trigonal SrBeAsH (P3m1, no. 156) | HSE06 | computed direct gap Eg^dir: 3.09 eV | ρ: 4.42 g/cm3 | energy relative to competing phases: -89 meV atom⁻¹
hexagonal BaSnGe4 (P6/mmm, no. 191) | r2SCAN | magnetic moment per atom: 0.00 μ_B/atom